DFT results

r²SCAN on HSE06 geometries gives a Ti–Zr defect pair (Ti$_{Hf}$–Zr$_{Hf}$) in monoclinic hafnium(IV) oxide (P2$_{1}$/c) (charge +1, spin 1/2, about C1 symmetry, nucleus: O with 1 Zr at 2.03 Å and 2 Hf at 2.07 to 2.15 Å, 2.75 Å from the atom with the most spin) (remark: in a test radical the isotropic part was over 25% off the all-electron value) an isotropic ¹⁷O hyperfine coupling a of -9.05 MHz and an axial ¹⁷O hyperfine coupling b (A∥ = a + 2b) of -8.73 MHz.
r²SCAN on HSE06 geometries predicts that an Al–W defect pair (Al$_{Zr}$–W$_{Hf}$) in hafnium zirconate (Pc) (polar orthorhombic phase, Hf and Zr in alternate (001) planes, charge -3, spin 1, about C1 symmetry, nucleus: O with 1 Hf at 2.10 Å, 1 W at 2.11 Å and 2 Zr at 2.14 to 2.20 Å, 2.11 Å from the atom with the most spin) (remark: in a test radical the isotropic part was over 25% off the all-electron value) has an isotropic ¹⁷O hyperfine coupling a of -2.42 MHz and an axial ¹⁷O hyperfine coupling b (A∥ = a + 2b) of 2.33 MHz.
PBEsol on HSE06 geometries gives a Cu–S defect pair (Cu$_{Zn}$–S$_{O}$) in zinc monoxide (charge +1, spin 1, about Cs symmetry, nucleus: O with 4 Zn at 1.95 to 1.98 Å, 5.34 Å from the atom with the most spin, mean of 2 alike) (remark: another electronic state than HSE06's) an isotropic ¹⁷O hyperfine coupling a of -2.74 MHz, an axial ¹⁷O hyperfine coupling b (A∥ = a + 2b) of -1.96 MHz, a quadrupole coupling eQVzz/h of ¹⁷O of -0.58 MHz and a net spin on the atom (in its Voronoi cell) of 0.025 electrons.
DD-PBE0 on HSE06 geometries gives a C–Si defect pair (C$_{Al}$–Si$_{Al}$) in sapphire (aluminum(III) oxide) (charge -1, spin 1/2, about C1 symmetry, nucleus: O with 1 Si at 1.63 Å and 2 Al at 1.84 to 1.85 Å, 2.48 Å from the atom with the most spin) an isotropic ¹⁷O hyperfine coupling a of -8.53 MHz, an axial ¹⁷O hyperfine coupling b (A∥ = a + 2b) of -3.64 MHz, a quadrupole coupling eQVzz/h of ¹⁷O of 4.68 MHz and a net spin on the atom (in its Voronoi cell) of 0.019 electrons.
PBEsol on HSE06 geometries predicts that an Al–Zr defect pair (Al$_{Si}$–Zr$_{Si}$) in quartz (silicon(IV) oxide) (P3$_{2}$21) (charge 0, spin 1/2, about C1 symmetry, nucleus: O with 1 Al at 1.80 Å and 1 Zr at 2.03 Å, with the most spin) (remark: HSE06, which gave the structure, may spread the hole too far) has an isotropic ¹⁷O hyperfine coupling a of -22.2 MHz, an axial ¹⁷O hyperfine coupling b (A∥ = a + 2b) of -78.3 MHz, a quadrupole coupling eQVzz/h of ¹⁷O of -8.95 MHz and a net spin on the atom (in its Voronoi cell) of 0.537 electrons.
DD-PBE0 on HSE06 geometries predicts that substitutional Sc on the Hf site (Sc$_{Hf}$) in hafnium(IV) silicate (I4$_{1}$/amd) (charge 0, spin 1/2, about C1 symmetry, nucleus: O with 1 Si at 1.61 Å and 2 Hf at 2.12 to 2.26 Å, 2.63 Å from the atom with the most spin) (remark: a lower, rearranged state exists) has an isotropic ¹⁷O hyperfine coupling a of -2.14 MHz, an axial ¹⁷O hyperfine coupling b (A∥ = a + 2b) of -6.81 MHz, a quadrupole coupling eQVzz/h of ¹⁷O of -2.50 MHz and a net spin on the atom (in its Voronoi cell) of 0.036 electrons.
DD-PBE0 on HSE06 geometries predicts that an Al–vacancy defect pair (Al$_{Ge}$–Vac$_{O}$) in hexagonal germanium(IV) oxide (charge 0, spin 1/2, about C1 symmetry, nucleus: O with 2 Ge at 1.74 to 1.78 Å, 1.78 Å from the atom with the most spin) has an isotropic ¹⁷O hyperfine coupling a of -31.0 MHz, an axial ¹⁷O hyperfine coupling b (A∥ = a + 2b) of -21.8 MHz and a net spin on the atom (in its Voronoi cell) of 0.120 electrons.
PBEsol on HSE06 geometries gives Zn on Ti's site in anatase TiO2 (I41/amd) (charge -1, spin 1/2, about C2v symmetry, nucleus: O with 2 Ti at 2.07 Å and 1 Zn at 2.21 Å, with the most spin) (remark: this charge is never the stable one) an isotropic ¹⁷O hyperfine coupling a of -27.6 MHz, an axial ¹⁷O hyperfine coupling b (A∥ = a + 2b) of -104 MHz, a quadrupole coupling eQVzz/h of ¹⁷O of -10.8 MHz and a net spin on the atom (in its Voronoi cell) of 0.723 electrons.
DD-PBE0 on HSE06 geometries gives a Ge–Nb defect pair (Ge$_{Zr}$–Nb$_{Zr}$) in baddeleyite (zirconium(IV) oxide) (charge 0, spin 1/2, about C1 symmetry, nucleus: O with 1 Ge at 1.84 Å and 2 Zr at 2.12 to 2.16 Å, 1.84 Å from the atom with the most spin) (remark: this charge is never the stable one) an isotropic ¹⁷O hyperfine coupling a of -66.5 MHz, an axial ¹⁷O hyperfine coupling b (A∥ = a + 2b) of -13.4 MHz, a quadrupole coupling eQVzz/h of ¹⁷O of -4.61 MHz and a net spin on the atom (in its Voronoi cell) of 0.082 electrons.
DD-PBE0 on HSE06 geometries gives an Al–N defect pair (Al$_{Mg}$–N$_{O}$) in magnesium monoxide (charge +1, spin 1/2, about C2v symmetry, nucleus: O with 6 Mg at 2.08 to 2.11 Å, 3.01 Å from the atom with the most spin, mean of 2 alike) an isotropic ¹⁷O hyperfine coupling a of 1.51 MHz, an axial ¹⁷O hyperfine coupling b (A∥ = a + 2b) of -0.12 MHz, a quadrupole coupling eQVzz/h of ¹⁷O of 0.37 MHz and a net spin on the atom (in its Voronoi cell) of -0.002 electrons.
hybrid DFT (HSE06) gives a Zr–Zr defect pair (Zr$_{Y}$–Zr$_{Y}$) in cubic yttrium sesquioxide (Ia-3) (charge -1, spin 1/2, on the Y site with 6 O at a mean 2.28 Å and the Y site with 6 O at a mean 2.28 Å, about C1 symmetry, nucleus: O with 2 Zr at 2.16 to 2.33 Å and 2 Y at 2.27 to 2.30 Å, 2.16 Å from the atom with the most spin) an isotropic ¹⁷O hyperfine coupling a of -6.29 MHz, an axial ¹⁷O hyperfine coupling b (A∥ = a + 2b) of -3.55 MHz, a quadrupole coupling eQVzz/h of ¹⁷O of -0.82 MHz, a field-gradient asymmetry η of 0.80, a net spin on the atom (in its Voronoi cell) of 0.055 electrons and a net s spin on the atom (in its PAW sphere) of 0.001 electrons.
DD-PBE0 on HSE06 geometries predicts that Li on Ga's site next to N on O's site in beta-Ga2O3 (C2/m) (charge +2, spin 1/2, on the Ga site with 4 O at a mean 1.84 Å and the O site with 3 Ga at a mean 1.87 Å, about C1 symmetry, nucleus: O with 4 Ga at 1.88 to 2.10 Å, 3.63 Å from the atom with the most spin) has an isotropic ¹⁷O hyperfine coupling a of -6.65 MHz, an axial ¹⁷O hyperfine coupling b (A∥ = a + 2b) of -1.20 MHz, a quadrupole coupling eQVzz/h of ¹⁷O of -2.48 MHz and a net spin on the atom (in its Voronoi cell) of 0.007 electrons.
hybrid DFT (HSE06) gives substitutional Ag on the Sn site (Ag$_{Sn}$) in tetragonal rutile tin(IV) oxide (charge 0, spin 1/2, about C2h symmetry, nucleus: O with 1 Ag at 2.03 Å and 2 Sn at 2.07 to 2.09 Å, 2.03 Å from the atom with the most spin, mean of 2 alike) an isotropic ¹⁷O hyperfine coupling a of -14.8 MHz, an axial ¹⁷O hyperfine coupling b (A∥ = a + 2b) of -6.66 MHz, a quadrupole coupling eQVzz/h of ¹⁷O of 9.42 MHz, a field-gradient asymmetry η of 0.74, a net spin on the atom (in its Voronoi cell) of 0.036 electrons and a net s spin on the atom (in its PAW sphere) of 0.002 electrons.
PBEsol on HSE06 geometries predicts that Ge on La's site next to interstitial O in hexagonal La2O3 (P-3m1) (charge 0, spin 1/2, about C1 symmetry, nucleus: O with 1 Ge at 1.76 Å and 3 La at 2.55 to 3.11 Å, part of the defect, 2.19 Å from the atom with the most spin) (remark: this charge is never the stable one) has an isotropic ¹⁷O hyperfine coupling a of -43.4 MHz, an axial ¹⁷O hyperfine coupling b (A∥ = a + 2b) of -61.8 MHz, a quadrupole coupling eQVzz/h of ¹⁷O of 5.96 MHz and a net spin on the atom (in its Voronoi cell) of 0.394 electrons.
r²SCAN on HSE06 geometries gives a Zr–F defect pair (Zr$_{In}$–F$_{i}$) in bixbyite diindium trioxide (Ia-3) (charge +1, spin 1/2, on the In site with 6 O at a mean 2.19 Å, about C1 symmetry, nucleus: O with 2 In at 2.13 to 2.33 Å, 1 Zr at 2.14 Å and 1 F at 2.23 Å, with the most spin) (remark: a lower, rearranged state exists; in a test radical the isotropic part was over 25% off the all-electron value) an isotropic ¹⁷O hyperfine coupling a of -97.5 MHz and an axial ¹⁷O hyperfine coupling b (A∥ = a + 2b) of -117 MHz.